First-principles data

DFT (PBEsol) gives YMgIn (P-62m) an electron-phonon resistivity at 300 K along the direction of highest conductivity of 23.96 micro-ohm cm, a ratio of the resistivity along the least conductive direction to that along the most conductive of 2.56, a phonon-limited electrical resistivity at 77 K from the Ziman formula of 7.28 micro-ohm cm, a phonon-limited temperature coefficient of resistivity α (300 K) of 0.35 % per K, an electron mean free time in the Drude model at 300 K of 43.5 fs and a DFT-PBEsol intraband plasma frequency of 1.67 eV.
DFT (r2SCAN) gives cubic niobium antimonide (Nb3Sb) (Pm-3n) a Fermi velocity of 3.47 10⁵ m/s.
r2SCAN+rVV10 gives orthorhombic rubidium silver selenide (RbAgSe) (Cmcm) a formation energy from the elements of -0.8 eV/atom.
hybrid DFT (HSE06) predicts that AgLu2CuSe4 (P3m1) has a net magnetic moment μ of 0.0 μB/atom.
r2SCAN+rVV10 gives Y2Ru2I (P63/mmc) a volume per atom of 26 A^3/atom.
hybrid DFT (HSE06) predicts that K3InP2 (Ibam) has a Heyd–Scuseria–Ernzerhof (HSE06) energy gap E_g of 1.63 eV.
DFT (r2SCAN) predicts that TlNbO3 (P4mm) has a formation energy from the elements of -2.3 eV/atom.
r2SCAN+rVV10 predicts that monoclinic RbIBrCl (Cm) has a volume per atom of 36 A^3/atom.
r2SCAN+rVV10 predicts that orthorhombic potassium lithium iodide (KLi6I7) (Cmc21) has a volume per atom of 35 A^3/atom.
DFT (r2SCAN) gives orthorhombic Sm4O4S3 (Amm2) a formation energy from the elements of -3.1 eV/atom.
r2SCAN+rVV10 gives NaAgO2 (Pnma) a volume per atom of 13 A^3/atom.
r2SCAN+rVV10 with independent particles and G0W0's gap predicts that orthorhombic CsGeBr2Cl (Cmcm) (gap: G0W0, wavelength: 589, thickness: 500) has a polarization-dependent absorption edge shift of 0.66 eV, an optical absorption coefficient α at 589 nm of 0.00 per μm, a high-frequency dielectric constant ε_∞ in the independent-particle approximation of 4.09 and an Abbe value of 19.1.
r2SCAN+rVV10 gives TlCaF3 (C2/m) a computed energy gap of 4.5 eV.
r2SCAN, harmonic gives AgCdBr3 (R3c) (element: Ag) a r2SCAN wavenumber of the lowest Γ-point optical phonon (negative when imaginary) of 34 cm⁻¹, a highest Γ-point phonon frequency without LO-TO splitting (r2SCAN) of 165 cm⁻¹, a r2SCAN frequency of the softest cell-doubling mode (imaginary shown as negative) of 25 cm⁻¹, a r²SCAN minimum phonon frequency (negative if imaginary, otherwise set to 0) of 0 cm⁻¹, an upper limit of the r2SCAN phonon spectrum of 171 cm⁻¹ and an average phonon frequency (r2SCAN) of 88 cm⁻¹.
the Wannier-Mott model (on r2SCAN's masses and permittivity) gives tetragonal mercury aluminum sulfide (HgAl2S4) (I-4) a Wannier-Mott exciton binding energy of 0.095 eV and an exciton radius in the hydrogenic Wannier-Mott model of 14.3 Å.
DFT (r2SCAN) predicts that PdSbSe (P213) has a lowest intraband plasma frequency over all polarization directions of 2.93 eV, a largest plasma energy ħω_p along any direction of 2.93 eV, an rms group velocity of electrons at the Fermi energy of 3.89 10⁵ m/s, a resistivity–mean free path product of 25.8 10⁻¹⁶ Ω m², a ρ × λ (best axis) of 25.8 10⁻¹⁶ Ω m² and a ρλ along the worst axis of 25.8 10⁻¹⁶ Ω m².